At the r²SCAN level, the (10-13) surface of SmAuPb (space group P63mc) shows a surface formation energy of 1.01 J m⁻².